Calculated properties

Formula	Space group	Case	Theory	Remark	Result
polar Pca2₁ Hf0.5Zr0.5O2 with cation-site La and anion-site Cl fractions of 6.25% and 3.12% respectively	-	zero stress, one Hf15Zr15La2O62Cl2 SQS supercell, coherent switching path through the t-phase	r2SCAN+rVV10	the tetragonal structure is distorted	average displacement of the anions with respect to the cations 0.610 Å; path-averaged effective charge of an anion -1.85 e
reactant complex of the gas-phase protolysis ScCp2Cl + N2H4 → Sc(NH2NH)CpCl + CpH	-	multiplicity = 1	PBE0-D3(BJ)//ωB97X-D3(BJ)	not checked against measurements	298 K enthalpy referenced to the isolated reactants -102.2 kJ/mol
monoclinic ZrO2	-	complex of a silicon-on-zirconium substitution and a titanium-on-zirconium substitution (Si_Zr–Ti_Zr), charge -1, spin 1/2, about C1 symmetry, nucleus: O with 1 Ti at 2.06 Å and 3 Zr at 2.18 to 2.31 Å, 2.06 Å from the atom with the most spin	DD-PBE0 on HSE06 geometries	-	isotropic hyperfine interaction with the oxygen-17 nucleus 2.73 MHz; uniaxial hyperfine constant b of the oxygen-17 nucleus (A∥ = a + 2b) -1.46 MHz; electric quadrupole interaction constant eQV_zz/h of O-17 -0.82 MHz; spin-up minus spin-down electron count in the atom's Voronoi cell 0.009 electrons
cubic WN	Pm-3m	bound Br–vacancy pair, with the vacancy on the W site,, Br in V_W (3 W, 7 N nearby), displaced host N, solution energy with vacancy formation, Br from HBr, H2 released, μ_W = elemental W	RPBE on rescaled r2SCAN geometries	not checked against measurements	heat of solution without zero-point correction 5.49 eV; ZPE-corrected solution energy (ZPE from r2SCAN) 5.50 eV
non-crystalline Ga2O3	-	O atom (bonded to 3 Ga; 2.59 Å from the defect) at interstitial H (charge +1; as a hydroxyl; nearest metals Ga at 2.4 Å, Ga at 2.5 Å, Ga at 2.5 Å, Ga at 2.6 Å and Ga at 3.0 Å)	HSE06 on r2SCAN geometries	such values missed their lab check; a learned potential made the glass	C_Q(¹⁷O) 5.87 MHz
orthorhombic NiSi	Pnma	chlorine atoms randomly occupying silicon lattice sites, 3.1 defects per 100 lattice sites, i.e. 6% of the Si sublattice, static lattice, directionally averaged	r2SCAN + Kubo-Greenwood on PBEsol geometries	-	residual electrical resistivity 84.7 μΩ cm; residual electrical resistivity normalized by defect concentration 27 μΩ cm per % of sites
gaseous SnCl3(NEtMe)	-	name: trichloro(ethylmethylamido)tin	binary-encounter-Bethe (BEB) theory on G0W0 levels//ωB97X-D3(BJ)	not checked against measurements	σ_ion (total, electron impact, 10 eV) 0.0948 Å²; σ_ion (total, electron impact, 12 eV) 0.421 Å²; σ_ion (total, electron impact, 15 eV) 3.15 Å²; σ_ion (total, electron impact, 20 eV) 8.96 Å²; σ_ion (total, electron impact, 30 eV) 17.1 Å²; σ_ion (total, electron impact, 50 eV) 23.4 Å²
α-cristobalite SiO2(101) surface with 4.9 single silanol groups per nm²	-	band of the bend of SiH bonded to two N and O (the higher in wavenumber of 2 such; one mode per cell) at the reacting site after the step O-SiMe3* + SiH(NMe2)3 → O-SiH(NMe2)2* + SiMe3(NMe2) (earlier: SiMe3(NMe2) binds at O-H and loses NMe2 as HNMe2), cell area 1.6 nm²	PBEsol	not checked against measurements; the product may have lower forms; rough, from few k-points	IIR per cell (in-plane, x + y) 280 km/mol
wurtzite AlN with B on 12.5% of the cation sites and Gd on 12.5% of the cation sites	-	stress-free, one quasi-random Al36B6Gd6N48 cell, lowest unconstrained path found for polarization reversal in 48 formula units	r2SCAN+rVV10	4f levels left out	transition-state volume per cation 22.02 Å³; transition-state c/a ratio 1.576; calculated E_gap (at the transition state) 2.8 eV
6-layer WSe2 film with layer sequence AbA BcB AbA BcB CaC BcB (anion sites in capitals, lettered from the bottom)	-	stacking written from the bottom layer up, anion sites capitalized	r2SCAN+rVV10	not checked against measurements	projected weight of the lowest-energy conduction band state on layer 5 from the bottom 8 %; projected weight of the lowest-energy conduction band state on layer 6 from the bottom 2 %
near-interfacial In_i defect in an a-HfO2/a-InGaZn4O7 stack	-	6.0 Å into the amorphous HfO2 from interface 1, bonded to 6 O at charge +3, bonded to 1 Hf + 3 O at charge +1	TASK	one site in one model; one charge is only metastable; the same calculation in HSE06 missed its lab check	+3/+1 CTL referenced to the VBM of amorphous InGaZn4O7 3.06 eV
aqueous cleavage of the Sc-N bond of ScCl2(H2O)-NHSc(OH)2(H2O) (a cluster model of ScN) by H2O2 (keeping its O-O bond)	-	3 additional explicit water molecules, 1 M etchant, pathway in which the metal first binds the incoming group	PBE0-D3(BJ)/SMD//B3LYP-D4	this method missed its lab check; in ωB97M-V/SMD it lies below a neighboring minimum, so is no barrier from that side; includes the metal's uptake of water; the metal may hold too few waters; forms with a further bridge, which can be much lower, were left out	Gibbs energy ΔG of transition state 2 (transfer of hydrogen) relative to the infinitely separated reactants at 25 °C -82.4 kJ/mol
hydroxylated α-Al2O3(0001), with 15.3 bridging OH per nm²	-	reaction O-H* + As(NMe2)3 → O-As(NMe2)2* + HNMe2 (first ligand exchange), 1.37 nm² supercell	RPBE//r2SCAN+rVV10	r2SCAN+rVV10 missed its lab check on barriers; includes a rearrangement after desorption	overall kinetic barrier (largest E_later − E_earlier over all pairs of states, counting desorption) 2.14 eV
aqueous-phase HCl attack cleaving the Ti–N linkage of the TiF3-NH2 cluster representing an oxidized titanium nitride surface	-	3 additional explicit water molecules, 1 M preassociated etchant, incoming ligand binds to the metal first	PBE0-D3(BJ)/SMD//B3LYP-D4	this method missed its lab check; the metal has fewer neighbors than in many solids, so may react far more easily than its film; the metal may hold too few waters; ωB97M-V's barriers on metals are below measured ones	Δ‡G at 25 °C (greatest increase from the reactants or any preceding local minimum) 61.4 kJ/mol; lg(k/s⁻¹) per bond from Eyring theory at 25 °C and c(preassociated etchant) = 1 mol/L 2.0
cubic OsAl	Pm-3m	bound P–vacancy pair, with the vacancy on the Al site,, P with 8 Os and 6 Al neighbors	r2SCAN	not checked against measurements; the lone vacancy reconstructs, with one Os atom moved from its own site to a site of Al	ZPE-uncorrected E_bind(P_i–vacancy) with attraction taken as positive 6.53 eV; interstitial P–vacancy binding energy including zero-point energy (positive = attractive) 6.58 eV
gas-phase reaction MoOCl4 + Si(OCH3)(OSiH3)3 → MoO(CH3O)Cl3 + SiCl(OSiH3)3	-	second reactant: a molecular model of a methoxy group; surface modeled: silica	ωB97X-D3(BJ)	-	molar reaction entropy ΔrS at T = 298 K and p = 1 bar -0.1 J/(mol K)
H-transfer step from adsorbed CHNH2 to the Pt(111) surface, CHNH2* → CNH2* + H*	-	-	RPBE//rev-vdW-DF2	-	Ea from the adsorbed reactant 0.62 eV
HfO2 on Si(001)	-	Si atom (bonded to 1 O at 1.68 Å and 2 Si at 2.41 Å; 2.2 Å from the defect's centre; 0.2 Å into the Si from the interface) at an O vacancy with added 2 H (charge +2; 1.4 Å into the amorphous HfO2 from the interface) in a stack	HSE06 ΔSCF	atoms' shifts narrowly missed their lab check; one small model of the interface; the passivant doesn't stay bonded at the defect; the frozen core made Si's shifts 12% too large in test molecules	Si 2p CLS vs. the average BE inside defect-free Si 1.33 eV
orthorhombic TiSi	Pnma	randomly distributed O interstitials, concentration of 12.0 per 100 host sites	PBEsol	a cell changed shape, which a film might not allow	density ρ 4.22 g cm⁻³; (V − V_perfect)/V_perfect at equal number of lattice sites (uncertainty ≥ 0.5 pp) 8.1 %
interstitial F at the metastable form of the coincidence interface of C54 TiSi2(001) with N-terminated TiN(111)	-	one solute in every 1.38 nm², 7:19 surface cells coincident, 4.2° twist, TiN lattice strained by -3.1% and -3.6%, axes ordered from a (shortest) to c (longest)	r2SCAN	this method missed its lab check; an idealized interface, with no sites tried inside the TiN; the clean interface may be only metastable; the fracture surfaces are metastable; the host has moments that may be an artifact; the conductor would break within itself first	solute-induced change in the work of separation per solute atom in the Rice-Wang model, solute on the TiN side after fracture (negative = embrittling) -0.72 eV; change in Griffith work of interfacial separation due to the solute, per unit area, solute on the TiN free surface after cleavage -0.08 J m-2
the reaction CH3CH(CH3)NC(CH2)NC(CH2)CH3* → CH3C(CH2)NC(CH2)NC(CH3)CH3* + H* on Al/Cu-terminated η2-CuAl(001) (axes b < c < a)	-	-	harmonic transition-state theory on rev-vdW-DF2	this method missed its lab check on barriers	log10 of the forward rate constant in s⁻¹ at 200 °C 0.9; log10 of the forward rate constant in s⁻¹ at 300 °C 3.1; log10 of the forward rate constant in s⁻¹ at 400 °C 4.6; log10 of the backward rate constant in site⁻¹ s⁻¹ at 300 °C and unit coverages 7.3
amorphous indium gallium oxide with an atomic In:Ga ratio of 1:1	-	In atom (bonded to 5 O; 3.39 Å from the defect) at an O vacancy with one H 3.0 Å away (charge +1; as H on metal; the missing O was bonded to 2 In and 2 Ga; the metals nearest to the vacant site are In at 2.2 Å, Ga at 2.4 Å, Ga at 2.4 Å, In at 2.8 Å and Ga at 3.4 Å)	HSE06 on r2SCAN geometries	such values missed their lab check, which had only other elements; a learned potential made the glass	¹¹⁵In quadrupolar coupling constant C_Q -178 MHz
GaAl7N8	Cm	Ir on Al's site, an ordered alloy, on the 4b site with 4 N neighbours at a mean 1.89 Å	r2SCAN	this charge state isn't settled	Ir–N nearest-neighbour bond length for charge -2 2.00 Å; off-center displacement of Ir (charge state -2) 0.49 Å
w-AlN	-	zinc-on-aluminum substitution (Zn_Al), charge 0, spin 1/2, about C3v symmetry, nucleus: Al with 4 N at 1.89 to 1.90 Å, 2.89 Å from the atom with the most spin	DD-PBE0 on HSE06 geometries	-	quadrupole coupling constant CQ(²⁷Al) 1.33 MHz; spin-up minus spin-down electron count in the atom's Voronoi cell -0.003 electrons